Calculated properties

ordered TiS1.75Se0.25 [No. 160] / PBEsol / E_form -1.32 eV per atom
InGaAlN3 [No. 44] / PBE / E_form -0.17 eV per atom